First-principles data

a-In–Ga–Zn–O with cation ratio In:Ga:Zn = 5:1:3, 40 In atoms, defect-free, melt-quenched sample 6 by r²SCAN (remark: not checked against measurements; a learned potential made the glass) -> standard deviation over atoms of the initial-state In 1s shift 0.20 eV, lowest initial-state In 1s binding-energy shift (relative to their mean) -0.41 eV, highest initial-state In 1s binding-energy shift (relative to their mean) 0.39 eV